amorphous SiO2 with 4.1 F per nm², reaction MoCl5 → MoCl4* + Cl* (opening one of the surface's Si-O bonds), 1.45 nm² cell, gas at 10 Pa | transition-state theory on optB88-vdW//r2SCAN+rVV10 (remark: r2SCAN+rVV10 missed its lab check on sticking probabilities; one patch of a glass that a learned potential made; the product can fall back, so it assumes a further step that takes 1 s; the slab has a lower form; with estimated vibrations) | log10 of net reaction events per site per second at 150 °C, disregarding competing reactions: -8.4 | log10 of net reaction events per site per second at 250 °C, disregarding competing reactions: -8.8 | log10 of net reaction events per site per second at 350 °C, disregarding competing reactions: -9.7 | log10 of net reaction events per site per second at 450 °C, disregarding competing reactions: -10.3
amorphous Al2O3 with 7.2 OH/nm², reaction [C5H5N]* + MoO2Cl2 → [C5H5N]·MoO2Cl2 at a full inhibitor layer of pyridine (bound by pyridine → pyridine*; 0.9 per nm²), surface cell area 1.11 nm², p = 10 Pa | transition-state theory on ωB97M-V//r2SCAN+rVV10 (remark: not checked against measurements; one patch of a glass that a learned potential made; the slab has a lower form; with estimated vibrations) | log10 of net reaction events per site per second at 250 °C, disregarding competing reactions: -4.6 | log10 of net reaction events per site per second at 400 °C, disregarding competing reactions: -1.1 | log10 of net reaction events per site per second at 550 °C, disregarding competing reactions: -0.8
bare Ru(0001) surface, reaction [C4H10O3P]H* + Hf(NMe2)4 → [C4H10O3P]Hf(NMe2)3* + HNMe2 (Hf(NMe2)4 = tetrakis(dimethylamido)hafnium) at a full inhibitor layer of butylphosphonic acid (bound by BuPO3H2 → PC4H10O3* + ½ H2; 5.7 per nm²), surface cell area 1.57 nm², p = 10 Pa | transition-state theory on optB88-vdW//r2SCAN+rVV10 (remark: not checked against measurements; a lower path may exist; from a constrained structure, not a true saddle; the final products' energy is unknown; the reference layer relaxed to a lower form; with estimated vibrations) | log10 of net reaction events per site per second at 150 °C, disregarding competing reactions: -65.4 | log10 of net reaction events per site per second at 250 °C, disregarding competing reactions: -54.2 | log10 of net reaction events per site per second at 350 °C, disregarding competing reactions: -46.5
amorphous HfO2 with 6.7 OH/nm², reaction C11H19O2* + H* → Hthd at a full inhibitor layer of 2,2,6,6-tetramethyl-3,5-heptanedione (enol) (bound by Hthd + OH* → C11H19O2* + H2O; 1.7 per nm²), supercell area of 1.19 nm² | transition-state theory on rev-vdW-DF2//r2SCAN+rVV10 (remark: r2SCAN+rVV10 missed its lab check on layers' densities and losses; one patch of a glass that a learned potential made) | log10 of net reaction events per site per second at 150 °C, disregarding competing reactions: -1.4 | log10 of net reaction events per site per second at 250 °C, disregarding competing reactions: 1.8 | log10 of net reaction events per site per second at 350 °C, disregarding competing reactions: 3.6 | log10 of net reaction events per site per second at 450 °C, disregarding competing reactions: 4.9
a-Si3N4 surface bearing 4.3 NH2 groups and 4.3 NH groups per nm², reaction [C2F3O2]* + HfCp(NMe2)3 → NMe2* + [C2F3O2]Hf(C5H5)(NMe2)2 (HfCp(NMe2)3 = (cyclopentadienyl)tris(dimethylamido)hafnium) at a full inhibitor layer of CF3COOH (bound by CF3COOH + NH2* → C2O2F3* + NH3; 3.4 per nm²), surface cell area 1.16 nm², p = 10 Pa | transition-state theory on ωB97M-V//r2SCAN+rVV10 (remark: not checked against measurements; a higher saddle may lie on the way; its edge-sharing tetrahedra may be unusually reactive; one patch of a glass that a learned potential made; the slab has a lower form; with estimated vibrations) | log10 of net reaction events per site per second at 150 °C, disregarding competing reactions: -28.9 | log10 of net reaction events per site per second at 250 °C, disregarding competing reactions: -24.2 | log10 of net reaction events per site per second at 350 °C, disregarding competing reactions: -21.0
clean TiN(100), reaction Mo(NtBu)2(NMe2)2 → Mo(NtBu)2(NMe2)* + NMe2* (Mo(NtBu)2(NMe2)2 = bis(tert-butylimido)bis(dimethylamido)molybdenum) at a full inhibitor layer of acetylacetone (enol) (bound by Hacac → C5H7O2* + ½ H2; 3.4 per nm²), surface cell area 1.78 nm², p = 10 Pa | transition-state theory on optB88-vdW//r2SCAN+rVV10 (remark: not checked against measurements; from a constrained structure, not a true saddle; its electronic state is in doubt; the final products' energy is unknown; with estimated vibrations) | log10 of net reaction events per site per second at 150 °C, disregarding competing reactions: -46.0 | log10 of net reaction events per site per second at 250 °C, disregarding competing reactions: -38.6 | log10 of net reaction events per site per second at 350 °C, disregarding competing reactions: -33.6
bare Mo(110) surface, reaction Mo(CO)6 → Mo(CO)5* + CO* at a full inhibitor layer of methanesulfonic acid (bound by MeSO3H → CH3SO3* + ½ H2; 5.9 per nm²), surface cell area 1.54 nm², p = 10 Pa | transition-state theory on r2SCAN+rVV10 (remark: not checked against measurements; from a constrained structure, not a true saddle; the final products' energy is unknown; the inhibitors move aside, over an unknown barrier; with estimated vibrations) | log10 of net reaction events per site per second at 150 °C, disregarding competing reactions: -71.7 | log10 of net reaction events per site per second at 250 °C, disregarding competing reactions: -58.7 | log10 of net reaction events per site per second at 350 °C, disregarding competing reactions: -49.8
bare W(110) surface, reaction HfCp2Me2 → Hf(C5H5)2Me* + Me* (HfCp2Me2 = bis(cyclopentadienyl)dimethylhafnium) at a full inhibitor layer of aniline (bound by aniline → C6H6N* + ½ H2; 2.0 per nm²), less one molecule per cell,, surface cell area 1.48 nm², p = 10 Pa | transition-state theory on rev-vdW-DF2//r2SCAN+rVV10 (remark: not checked against measurements; the product can fall back, so it assumes a further step that takes 1 s; with estimated vibrations) | log10 of net reaction events per site per second at 150 °C, disregarding competing reactions: -7.2 | log10 of net reaction events per site per second at 250 °C, disregarding competing reactions: -6.1 | log10 of net reaction events per site per second at 350 °C, disregarding competing reactions: -7.5
Cu2O(100) with 5.6 bridging OH per nm² (a model of copper's native oxide), carrying the product of O-H* + Ru(PhEt)(Et-chd) → O-Ru(PhEt)(Et-chd·H)*, reaction Ru(PhEt)(Et-chd·H)* + H2 → Ru(Et-chd·H)(H2)* + PhEt, surface cell area 1.43 nm², p = 10 Pa | transition-state theory on r2SCAN+rVV10 (remark: not checked against measurements; a lower path may exist; from a constrained structure, not a true saddle; with estimated vibrations) | log10 of net reaction events per site per second at 150 °C, disregarding competing reactions: -6.8 | log10 of net reaction events per site per second at 250 °C, disregarding competing reactions: -4.7 | log10 of net reaction events per site per second at 350 °C, disregarding competing reactions: -3.3 | log10 of net reaction events per site per second at 450 °C, disregarding competing reactions: -2.3
bare Cu(111) surface, reaction [C4H6O2]H* + RuO4 → [C4H6O2]ORuO2(OH)* at a full inhibitor layer of butanoic acid (bound by nPrCOOH → C4H7O2* + ½ H2; 6.1 per nm²), surface cell area 1.48 nm², p = 10 Pa | transition-state theory on optB88-vdW//r2SCAN+rVV10 (remark: not checked against measurements; an unconfirmed saddle; the adsorbed precursor is ionized, so this holds only at about one per cell; with estimated vibrations) | log10 of net reaction events per site per second at 150 °C, disregarding competing reactions: -6.6 | log10 of net reaction events per site per second at 250 °C, disregarding competing reactions: -5.4 | log10 of net reaction events per site per second at 350 °C, disregarding competing reactions: -4.5
a-TiO2 (OH coverage 4.1 nm⁻²) after O-H(surf) + Ru(PhEt)(Et-chd)(g) → O-Ru(PhEt)(Et-chd·H)(surf), reaction Ru(PhEt)(Et-chd·H)* + H2 → Ru(Et-chd·H)(H2)* + PhEt (with the co-reactant's H-H bond parted), surface cell area 1.46 nm², p = 10 Pa | transition-state theory on optB88-vdW//r2SCAN+rVV10 (remark: not checked against measurements; a lower path may exist; from a constrained structure, not a true saddle; one patch of a glass that a learned potential made; the precursor's own reaction is doubtful; with estimated vibrations) | log10 of net reaction events per site per second at 150 °C, disregarding competing reactions: -5.1 | log10 of net reaction events per site per second at 250 °C, disregarding competing reactions: -2.5 | log10 of net reaction events per site per second at 350 °C, disregarding competing reactions: -0.9 | log10 of net reaction events per site per second at 450 °C, disregarding competing reactions: 0.1